DFT results

Within r2SCAN, Zr3Cu4Ga4 [Immm] is found to have a computed band gap of 0.00 eV.